DFT results

Q: What does DFT (r2SCAN) give for a Zn atom (bonded to 4 O at 1.90 to 2.06 Å) in a-In-Zn-O (cation ratio In:Zn = 1:3) (defect-free, melt-quenched sample 1) (remark: such values missed their lab check; a learned potential made the glass)?
A: The ⁶⁷Zn quadrupole coupling C_Q (eQV_zz/h) is 26.4 MHz and the quadrupolar asymmetry parameter ηQ is 0.47.

Task: estimate the LAK on r2SCAN geometries result for a Zn atom (bonded to 4 O at 1.95 to 2.10 Å) in a-Ga-Zn-O (cation ratio Ga:Zn = 1:5) (defect-free, melt-quenched sample 1) (remark: such values missed their lab check; a learned potential made the glass).
Answer: ⁶⁷Zn quadrupole coupling C_Q (eQV_zz/h) 18.3 MHz

Task: estimate the r2SCAN with semicore states result for a Zn atom (bonded to 4 O at 1.92 to 1.99 Å) in a-In–Ga–Zn–O with cation ratio In:Ga:Zn = 2:2:1 (defect-free, melt-quenched sample 4) (remark: such values missed their lab check; a learned potential made the glass).
Answer: ⁶⁷Zn quadrupole coupling C_Q (eQV_zz/h) 19.1 MHz

Q: What does DFT (r2SCAN) give for a Zn atom (bonded to 4 O; 3.49 Å from the defect) at an O vacancy holding two H (charge 0; as two H on metals; the missing O was bonded to 1 In, 2 Ga and 1 Zn; nearest metals Ga at 1.8 Å, Ga at 2.1 Å, In at 2.1 Å, Zn at 2.6 Å and Zn at 3.6 Å) in a-In–Ga–Zn–O with cation ratio In:Ga:Zn = 1:2:1 (remark: such values missed their lab check; a learned potential made the glass)?
A: The ⁶⁷Zn quadrupole coupling C_Q (eQV_zz/h) is -21.8 MHz and the quadrupolar asymmetry parameter ηQ is 0.61.